DFT results

compound & symmetry & case & method & remark & result \\
\hline
Hf2Nb3TiC6 & C2/m & (110) facet, 9.0 Å thin film & r2SCAN & - & average distance from each atom to its closest neighbor 2.108 Å; slab thickness d between the centres of the outermost atoms 8.055 Å; closest atom–atom distance 1.965 Å \\
InGa2AlSe6 & C2/c & (110) facet, 8.4 Å thin film & HSE06 & - & average distance from each atom to its closest neighbor 2.372 Å; slab thickness d between the centres of the outermost atoms 8.252 Å; closest atom–atom distance 2.294 Å \\
Sc2Ni6Si & - & thin film exposing the (0001) face, about 11 Å thick, orientation given in the ordered crystal's axes, with platinum in place of the outermost nickel & PBEsol & - & average distance from each atom to its closest neighbor 2.397 Å; thickness d from the bottommost to the topmost atom 9.059 Å; nearest-neighbor distance between a substituted site and the rest of the film 2.427 Å \\
Fe4Co & P-3m1 & (10-10) facet, 4.2 Å thin film & PBEsol & doubtful & average distance from each atom to its closest neighbor 2.363 Å; slab thickness d between the centres of the outermost atoms 3.157 Å; closest atom–atom distance 2.323 Å \\